When Mn4IrPt3Sn4 [P-43m, No. 215] is calculated with PET-OMat-S (machine-learned potential), the polycrystalline shear modulus in the Voigt-Reuss-Hill approximation is 23.82 GPa, the Young's modulus (Voigt–Reuss–Hill average) is 66.60 GPa, the maximum phonon frequency at Γ (simulation cell) is 189.6 1/cm, the E_mix (ref. MnPtSn and MnIrSn, both F-43m) is 3.846 meV atom⁻¹, the Hill-averaged Poisson ratio is 0.398 and the isotropic aggregate VP is 3.703 km s⁻¹. When Mo(Ti) (13-fold site) in ZrTi4Ir [C2/m, No. 12] (substituted fraction x = 1/24) is calculated with DFT-r2SCAN, the electronic density of states near the Fermi level (within about 0.4 eV) is 1.005 states/eV per atom. When B(C) (next to 2 Sc and 4 Ta) in ScTaC2 [Pmmn, No. 59] (B doping level: 6.25%) is calculated with revTPSS, the electronic density of states near the Fermi level (within about 0.4 eV) is 0.200 states/eV per atom. We ran DFT-r2SCAN on a neutral Ti interstitial in Cd2SnO4 [Pbam] (28-atom cell) and found that its max. displacement of host atoms is 1.050 Å. We ran HISS+SOC on the (11-20) surface of BaGaSnH [P3m1, No. 156] (d_slab = 4.5 Å) and found that its calculated minimum direct energy gap is 1.141 eV. When V(Al)^0 (next to 9 Al and 3 W) in WAl5 [P-1, No. 2] (calculated in a cell of 36 atoms) is calculated with DFT-r2SCAN, the average displacement of first-nearest-neighbor atoms away from the defect site is -0.037 Å and the max. displacement of host atoms is 0.127 Å. We ran DFT-PBEsol on the (11-20) surface of BaRhPd2Ga4 [R-3m, No. 166] (d_slab = 8.5 Å) and found that its workfunction is 3.86 eV. When the (001) surface of Au5Cu6Zn [Immm, No. 71] (d_slab = 5.9 Å) is calculated with AM05 (remark: doubtful), the workfunction is 4.68 eV. We ran DFT-r2SCAN on Ta(Ca) in Ba4SrCa2 [R-3m, No. 166] (Ta doping level: 12.5%) and found that its electronic density of states near the Fermi level (within about 0.4 eV) is 1.363 states/eV per atom. When the (10-10) surface of ScOsGe [P-62m, No. 189] (d_slab = 18.0 Å) is calculated with DFT-PBEsol, the workfunction is 4.10 eV. We ran HISS+SOC on the (10-10) surface of SrTe [P63/mmc] (11.9 Å film) and found that its ionisation energy is 5.67 eV. When Rb2CaCl2I2 [I4/mmm, No. 139] is calculated with DFT-r2SCAN, the calculated minimum direct energy gap is 4.826 eV. We ran DFT-HSE06 on Ti(Mo) in wolframite-type MgMoO4 [P2/c, No. 13] (substituted fraction x = 1/4) (remark: doubtful: it includes the strain energy of another functional's geometry) and found that its substitution energy E_sub is 1.04 eV. When V(La)^0 (site 2 of 2) in La5GaTe8 [I-4, No. 82] (pure-element reservoirs, 28-atom supercell) is calculated with DFT-HSE06 (remark: doubtful: it includes the strain energy of another functional's geometry), the formation enthalpy is 5.93 eV. We ran DFT-r2SCAN on Au(Sn) in Ni3Sn [P63/mmc, No. 194] (substituted fraction x = 1/6) and found that its cell length a is 5.241 Å, its unit cell dimension c is 4.197 Å, its mean dopant-site bond length (CN = 12) is 2.623 Å and its volumetric strain based on volume per atom is -0.438 %. We ran rVV10 on Ge3Sb2Se2Te4 [Cm, No. 8] and found that its electronic density of states near the Fermi level (within about 0.4 eV) is 0.284 states/eV per atom.